{"compound": "Hf2Nb7", "space_group": "C2/m", "method": "PET-OMat-S (machine-learned potential)", "ΔH_f [eV atom⁻¹]": 0.04}
{"compound": "IrPdGeSi", "space_group": "Pmn2_1", "method": "PBEsol", "elastic Debye temperature θ_D [K]": 372.6}